the gas-phase dissociative ionization e⁻ + InMe3(NH3) → InMe2(NH3)⁺ + CH3 + 2 e⁻ was studied in CCSD(T)//ωB97X-D3(BJ) (remark: not checked against measurements), where its thermochemical threshold energy at 0 K equals 7.91 eV.

the gas-phase protolysis BBr3 + N2H4 → BBr2NHNH2 + HBr was studied in CCSD(T)//ωB97X-D3(BJ) (remark: the same calculation in ωB97M-V missed its lab check on activation energies; its basis overbinds saddles with such heavy atoms, so the barrier is probably too low), where its activation enthalpy at 298 K (from separated reactants, singlet path) equals -16.1 kJ/mol.

Within r2SCAN+rVV10 with PBEsol's Born charges and ε∞, TiO₂:Zr (rutile, 1 Zr_Ti in 8 f.u.) ((110) film at 0% biaxial strain, space group C2/m, the ideal rutile cell's axes a ≤ b, single domain at 0 K and fixed strain) (remark: this method missed its lab check; for one orientation of the dopants; undoped rutile TiO2 comes out much too soft) is found to have a lowest principal static permittivity of 145, a middle principal static permittivity of 169 and a highest principal static permittivity of 256.

An O atom (bonded to 2 In and 1 Ga; 3.88 Å from the defect) at interstitial H (charge +1; as a hydroxyl; nearest metals Zn at 2.4 Å, In at 2.6 Å, Zn at 2.6 Å, Zn at 2.8 Å and In at 2.9 Å) in amorphous InGaZnO₄ with a low mass density of 5.24 g cm⁻³ was studied in DFT-r2SCAN (remark: not checked against measurements; a learned potential made the glass; without the cell's charged background, about 0.2 eV higher per unit of positive charge; with the core hole its sign may differ), where its initial-state O 1s binding-energy shift (relative to its element's mean in the defect-free film) equals 0.31 eV and its initial-state O 1s binding-energy shift (relative to the same atom without the defect) equals 0.29 eV.

Within B3LYP-D4/C-PCM, wet-chemical oxidation of the Ge-H bond in Ge(GeH₃)₂F-H (cluster model for Ge) with aqueous PAA (peracetic acid) (3 further explicit waters, etchant at 1 mol/L, multistep oxidation) (remark: this method missed its lab check; B3LYP-D4 and ωB97M-V disagree, so the saddle may be misplaced; ωB97M-V's barriers for Ge and SiGe are far above those from measured etch rates) is found to have a Gibbs energy rise at 25 °C (between the two points that set ωB97M-V's barrier) of 85.5 kJ/mol.

Within harmonic transition-state theory on r2SCAN+rVV10//rev-vdW-DF2, Al(CH₃CH(CH₂)CH₃)(Me-amd)(ads) → Al(CH₃CH(CH₂)CH₃)(ads) + Me-amd(ads) on Al₃Sc(111) (Al/Sc termination) (Me-amd: N,N'-dimethylacetamidinate) (remark: the same calculation in rev-vdW-DF2 missed its lab check on barriers; DFT didn't follow the whole path) is found to have a log10 of the forward rate constant in s⁻¹ (200 °C) of 7.0, a log10 of the forward rate constant in s⁻¹ (300 °C) of 7.8, a log10 of the forward rate constant in s⁻¹ (400 °C) of 8.4 and a log10 of the backward rate constant in s⁻¹ (300 °C, per site at unit coverages) of 8.4.

NH2NH adsorbed on Ni(111) was studied in rev-vdW-DF2, where its net Bader charge on the adsorbate equals -0.29 e, its work function change on adsorption (one adsorbate per 0.85 nm²) equals -1.21 eV and its highest harmonic wavenumber of the adsorbate equals 3368 cm-1.

the first intermediate in the aqueous cleavage of the Ge-O bond of Ge(OH)3-OSi(OH)3 (a cluster model of SiGe's oxide) by acid hydrolysis with H3O⁺ (3 further explicit waters, etchant at 1 mol/L, associative path; at this point: adduct) was studied in ωB97M-V/SMD//B3LYP-D4, where its Ge-O Wiberg bond order (bond to the leaving group) equals 0.68, its intrinsic atomic orbital charge on the central Ge equals 1.76 e and its intrinsic atomic orbital charge on the leaving O equals -0.98 e.

Within DFT-r2SCAN, Al-site B neighboring Al-site B in wurtzite aluminum nitride (in its lowest form at each charge) (remark: not checked against measurements) is found to have a relaxation volume (charge +1, Fermi level at the valence band top) of -14.4 Å³, a relaxation volume (charge +1, Fermi level at the conduction band bottom) of -7.7 Å³, a slope of the formation energy with tensile biaxial strain in the (001) plane (charge +1, Fermi level at the valence band top) of 348 meV/%, a slope of the formation energy with tensile strain under uniaxial stress along [100] (charge +1, Fermi level at the valence band top, minimum over orientations) of 72 meV/% and a slope of the formation energy with tensile strain under uniaxial stress along [100] (charge +1, Fermi level at the valence band top, maximum over orientations) of 189 meV/%.

one W atom on free-standing graphene with a trivacancy was studied in HSE06+rVV10 on r2SCAN+rVV10 geometries (remark: not checked against measurements; may not be converged; leaving the opening costs more), where its barrier to pass through the sheet from where it lands equals 0.24 eV.

Within r2SCAN+rVV10, the reaction N-H* + Si2Cl6 → N-SiCl3* + SiHCl3 on amorphous Si₃N₄ with 4.3×10¹⁴ cm⁻² NH₂ and 4.3×10¹⁴ cm⁻² NH (1.16 nm² cell) (remark: its edge-sharing tetrahedra may be unusually reactive; one patch of a glass that a learned potential made; the slab has a lower form) is found to have a length of the new Si-N bond in the product of 1.68 Å.

Within transition-state theory on ωB97M(2)//PBE0-D3(BJ), the gas-phase reaction HfCl4 + NH3 → HfCl3(NH2) + HCl (remark: not checked against measurements; the saddle lies below the separated products; the barrier from the reactants' complex may be much higher) is found to have a log10 of the rate per molecule in s⁻¹ under 100 Pa of the co-reactant (200 °C) of -4.9, a log10 of the rate per molecule in s⁻¹ under 100 Pa of the co-reactant (300 °C) of -3.4 and a log10 of the rate per molecule in s⁻¹ under 100 Pa of the co-reactant (400 °C) of -2.4.